Simulation summary

Within r²SCAN+rVV10 shifted to the HSE06 gap, AuIn5Se8 (space group P-42m, #111) is found to have a refractive index at 589 nm (across c) of 2.95 and a refractive index at 589 nm (along c) of 3.09.

Within DFT-r2SCAN, Ti5Ga2C3 (space group R-3m, #166) is found to have a field gradient Vzz (Ga) of -15.5 ×10²¹ V/m², a field gradient's asymmetry (Ga) of 0.00, a quadrupole coupling size (Ga) of 64.2 MHz and a highest NQR line (Ga) of 32.1 MHz.

Within DFT-r2SCAN, Mg3RhIn (space group C2/m) is found to have an interband ε2 (3 eV) of 13 and an interband ε2 (5 eV) of 3.9.

Within r²SCAN+U, Cu2AuF6 (space group C2/c, #15) is found to have an energy of formation of -1.48 eV/atom.